Calculated properties

InN (space group P6₃mc), shear displacement by [0001] across the (10-10) plane, d = 2.05 Å between the atomic planes on either side of the cut by DFT-r2SCAN (remark: not checked against measurements; a relaxation didn't converge; the crystal came apart on this path, so it's no barrier to slip) => γus (normal relaxation only) 3242 mJ/m², normalised shear displacement at the peak of the γ-line, out-of-plane relaxation only 0.47, maximum restoring stress, relaxation along the plane normal only 23.20 GPa
gaseous FeI by ωB97M(2)//PBE0-D3(BJ) (remark: a ground state's spin is unsure) => energy of the sextet relative to the quartet 9.7 kJ/mol
zircon-type HfSiO₄, Vac_Hf, minimum-energy configuration at every charge state by DFT-r2SCAN (remark: not checked against measurements) => relaxation volume (charge state -2, electron reservoir at the VBM) 6.8 Å^3, relaxation volume in charge state -2 with the Fermi level at the conduction band minimum -1.1 Å^3, formation energy shift per percent of tensile biaxial (001) strain, q = -2, at EF = EV -75 meV/%, dE_f/dε for uniaxial stress ∥ [100] (ε > 0 in tension, q = -2, EF = E_VBM, min. over orientations) -94 meV/%, maximum strain derivative of the defect formation energy over orientations, uniaxial tension along [100], charge state -2, Fermi level at the VBM 23 meV/%
5-atom Bi cluster on the bare m-HfO₂(-111) surface, before reaction with the surface by rev-vdW-DF2 (remark: the same calculation in r2SCAN+rVV10 missed its lab check) => energy of the heaped or upright form less the flat-lying form -0.46 eV
Au4 cluster on Ti(0001), lowest-energy structure found, unreacted with the surface by r²SCAN+rVV10 (remark: this method missed its lab check; the slab's magnetism may be an artefact) => Eb = [n E_adatom/slab − E_cluster/slab − (n − 1) E_slab]/n 0.11 eV, detachment energy of one atom to an isolated adatom 0.16 eV, formation energy per atom with respect to bulk metal -0.72 eV, cluster binding energy per atom with respect to atoms in vacuum (> 0 if bound) 4.53 eV, energy cost of dividing into two surface-bound clusters with 2 and 2 atoms 0.19 eV
Cu₂O(100) with 5.6 bridging OH/nm² (model of native copper oxide), reaction CoCp2 → Co(C5H5)* + C5H5* (CoCp2 = bis(cyclopentadienyl)cobalt), 1.43 nm² periodic slab, gas held at 10 Pa by transition-state theory on optB88-vdW//r²SCAN+rVV10 (remark: r2SCAN+rVV10 missed its lab check on sticking probabilities; a higher saddle may lie on the way; a lower path may exist; a spin crossing wasn't calculated; its electronic state is in doubt; with estimated vibrations) => lg(k/s⁻¹) for the reaction starting from the adsorbed state, 250 °C -9.0
amorphous multicomponent oxide with In, Ga and Zn cations in a mole ratio of 3:1:1, O atom (bonded to 3 In and 1 Ga; to 2 In and 1 Ga without the defect; 3.31 Å from the defect) at an O vacancy holding two H (charge +2; as one H on metal and a hydroxyl; the missing O was bonded to 3 In and 1 Ga; nearest metals Ga at 1.7 Å, In at 2.3 Å, In at 2.6 Å, In at 2.9 Å and In at 3.3 Å) by LAK on r²SCAN geometries (remark: such values missed their lab check; a learned potential made the glass) => ¹⁷O QCC (C_Q) 2.85 MHz
RuAl (space group Pm-3m), step along [1-10] on the (110) surface, unreconstructed, one layer high, from the vicinal (4 4 -1) surface with terraces 11.9 Å wide, second lowest-energy edge termination in PBEsol at midway chemical potentials, whose least coordinated atom is Ru with 7 neighbours, with 0.5 fewer Al atoms per period than the crystal and its terraces would have by LDA on rescaled PBEsol geometries (remark: rough, as it depends on the slab's thickness; such dipoles came out smaller than the few measured ones) => step-induced dipole moment μ per edge repeat (μ > 0 lowers the work function) -0.016 D